transition-state theory on HSE06-D3(BJ)//r2SCAN+rVV10 predicts that the reaction O-H* + HfCp2Cl2 → O-Hf(C5H5)2Cl* + HCl (HfCp2Cl2 = dichlorobis(cyclopentadienyl)hafnium) at a full inhibitor layer of (dimethylamino)trimethylsilane (bound by SiMe3(NMe2) + H* → SiC3H9* + C2H7N; 2.8 per nm²), less one molecule per cell, on amorphous SiO2 with 4.1 OH/nm² (10 Pa gas pressure, 1.45 nm² cell) (remark: not checked against measurements; one patch of a glass that a learned potential made; the slab has a lower form; with estimated vibrations) has a log10 of the net rate per site in s⁻¹, ignoring competing reactions (150 °C) of -9.9, a log10 of the net rate per site in s⁻¹, ignoring competing reactions (250 °C) of -8.3 and a log10 of the net rate per site in s⁻¹, ignoring competing reactions (350 °C) of -7.2.